First-principles data

Task: estimate the rev-vdW-DF2 result for scission of HI* to H* + I* on MnP-structured RhSi(011) with Si termination (axes b < a < c) (remark: the saddle is mainly another motion than the bond's breaking).
Answer: dTS(I-H), breaking bond 1.63 Å, absolute value of the transition-state imaginary frequency, frozen slab 64 cm-1, net atomic Bader charges summed over the adsorbate in the transition state 0.09 e and ZPE correction to the forward barrier -0.01 eV

Task: estimate the rev-vdW-DF2 result for HI* → H* + I* on Si-terminated tetragonal WSi2(112).
Answer: dTS(I-H), breaking bond 1.79 Å, absolute value of the transition-state imaginary frequency, frozen slab 109 cm-1, net atomic Bader charges summed over the adsorbate in the transition state -0.12 e and ZPE correction to the forward barrier -0.05 eV

Task: estimate the rev-vdW-DF2 result for the reaction HI* + F* → HF* + I* on Mo(110).
Answer: dTS(I-H), breaking bond 1.73 Å, hydrogen-fluorine distance in the activated complex (bond being formed) 1.57 Å, absolute value of the transition-state imaginary frequency, frozen slab 376 cm-1, net atomic Bader charges summed over the adsorbate in the transition state -0.66 e and ZPE correction to the forward barrier -0.01 eV